amorphous InGaZnO$_{4}$ quenched at 3 K/ps, O atom (bonded to 1 In and 2 Ga; 3.08 Å from the defect) at an O vacancy holding one H (charge -1; as H on metal; the missing O was bonded to 3 In; nearest metals In at 1.6 Å, In at 2.1 Å, In at 2.2 Å, Ga at 2.9 Å and Ga at 3.5 Å)
functional: HSE06 on r²SCAN geometries
remark: such values missed their lab check; a learned potential made the glass; metals trap two of the electrons, and in HSE06 such forms are almost never as stable as charge +1
oxygen-17 quadrupolar coupling C_Q: 2.41 MHz

bare CoSi2(111), ending in a Si-Co-Si trilayer, Cl atom (in Cl3Ta; bonded to Ta, and to Co and Si of the surface) of reacted TaCl5 (split into Cl3Ta (on Co and Si), Cl (on Si) and Cl (on Co and Si)), coverage 0.91 per nm²
functional: r²SCAN+rVV10
remark: other products may be lower
bond length d(Cl-Ta): 2.50 Å
distance from adsorbate Cl to the bonded surface Co atom: 2.32 Å
distance from adsorbate Cl to the bonded surface Si atom: 2.35 Å
z − z(top heavy atom of the adsorbate-free surface): 1.7 Å

H/Ru(0001) (1 ML, fcc hollow), C atom (in C6H12; bonded to H and 2 C, and to Ru of the surface; C-C 1.49 to 1.53 Å, C-surface Ru 2.17 Å) of reacted 3-hexyne (turned into C6H11 (with H from the slab, on H and Ru)), areal coverage of 0.99 per square nanometer
functional: r²SCAN on r²SCAN+rVV10 geometries
remark: other products may be lower
ground-state Bader charge of C: -0.12 e
Bader charge of C with the core hole (hole charge included): -1.05 e
number of electrons gained by the adsorbate on core-hole formation from Bader analysis, which overestimates the charge transfer: 0.82

α-cristobalite SiO$_{2}$(101) surface with 4.9 single silanol groups per nm², C atom (in C6H18N3Sn; bonded to 3 H and N; one of 6 alike) of the adsorbed product of the step O-H* + Sn(NMe2)4 → O-Sn(NMe2)3* + HNMe2, areal coverage of 0.61 per square nanometer
functional: HSE06 ΔSCF on r²SCAN+rVV10 geometries
remark: its lab check passed, but had no case like this; the product may have lower forms
E$_{B}$(C 1s) (adsorbate-free surface E$_{vac}$ = 0, calibrated to one experimental line): 291.44 eV